r²SCAN predicts that CaO2 (calcium peroxide) in Immm, orthorhombic has a volume of 12.7 Å³/atom.

HSE06+D3 gives AgAuInGaTe4 in I-4, tetragonal a volume of 30.4 Å³/atom.